## ordered Ga0.5Al0.5Sb in P-4m2, #115, copper-on-aluminum substitution, an ordered alloy
DD-RSH-CAM results
remark: spin-orbit coupling matters here, and is left out; may be too deep; less sure for a partly filled d or f shell; a charge may not be stable; this method missed its lab check
transition level ε(-1/-2) measured from the VBM: 0.49 eV
transition level ε(-1/-2) measured down from the CBM: 0.68 eV